[r2SCAN+rVV10] W native oxide, modeled as a-WO₃ with 4.1 OH/nm², reaction O-H* + Ru(EtCp)(NC4H4) → O-Ru(EtCp)* + pyrrole (Ru(EtCp)(NC4H4) = (ethylcyclopentadienyl)(pyrrolyl)ruthenium), A = 1.46 nm² per cell (remark: one patch of a glass that a learned potential made): lower bound on the imaginary frequency of the transition state = 59 1/cm, zero-point correction to the activation energy measured from the separated reactants = 0.08 eV
[r2SCAN+rVV10] amorphous SiO₂ surface with 4.1 OH nm⁻², etch step (*O)3Si(OH) + HF(g) → (*O)3SiF + H2O(g) (HF replacing OH, with a neighbouring group of the surface as the proton's relay), 1.45 nm² cell, Si site starting with 1.60, 1.63, 1.64 and 1.64 Å bonds to O (remark: one patch of a glass that a learned potential made; one site of one small amorphous model; the surface is metastable, as it has a lower form): lower bound on the imaginary frequency of the transition state = 263 1/cm
[r2SCAN+rVV10] amorphous Al2O3 with 7.2 OH per nm², reaction Mo(C6H6)2 → Mo(C6H6)* + C6H6, 1.11 nm² cell (remark: one patch of a glass that a learned potential made; the slab has a lower form): lower bound on the imaginary frequency of the transition state = 82 1/cm, zero-point correction to the activation energy measured from the separated reactants = -0.04 eV
[r2SCAN+rVV10] Si0.5Ge0.5(100)-(2×1), with one H on each dimer atom, etch step (*Ge)2SiF2 + HF(g) + H2O(g) → (*Ge)SiF3 + *GeH + H2O(g) (HF breaking the Si-Ge back bond, with H2O as the proton's relay; once the site has reacted with 1 HF), at a site where one Si atom starts bonded to F at 1.60, F at 1.60, Ge at 2.37, Ge at 2.37 Å, 1.22 nm² cell (remark: one random arrangement of the alloy; the saddle covers only a later part of the step): lower bound on the imaginary frequency of the transition state = 80 1/cm
[r2SCAN+rVV10] clean (0001) surface of ruthenium, reaction C4H7O* + H2O → butanal + OH* at a full inhibitor layer of butanal (bound by butanal → C4H7O* + ½ H2; 3.8 per nm²), A = 1.57 nm² per cell: lower bound on the imaginary frequency of the transition state = 1247 1/cm, zero-point correction to the activation energy measured from the separated reactants = -0.02 eV
[r2SCAN+rVV10] Cl-terminated Ge(100)-(2×1) (one Cl per dimer atom), etch step (*Ge)2(*GeCl)GeCl + HF(g) → (*Ge)2(*GeCl)GeF + HCl(g) (HF replacing Cl), simulation cell of 1.28 nm² (remark: so low a frequency is only rough): lower bound on the imaginary frequency of the transition state = 144 1/cm
[r2SCAN+rVV10] Si(100)-(2×1), with one Cl on each dimer atom, etch step Cl2(g) → Cl (on a further Si) + Cl (on a further Si), with the surface's Si-Si parted (the first reaction of Cl2 near the C-Si back bond of (*Si)2CCl2; once the site has reacted with 1 Cl2; C in place of the reacting Si atom), 1.18 nm² cell (remark: includes the strain of a crowded layer; so low a frequency is only rough): lower bound on the imaginary frequency of the transition state = 91 1/cm
[r2SCAN+rVV10] TiN(111), with a full layer of F in the places of the next N, reaction Ru(tmm)(CO)3 → Ru(tmm)(CO)2* + CO (Ru(tmm)(CO)3 = tricarbonyl(trimethylenemethane)ruthenium), 0.93 nm² cell: lower bound on the imaginary frequency of the transition state = 50 1/cm, zero-point correction to the activation energy measured from the separated reactants = -0.06 eV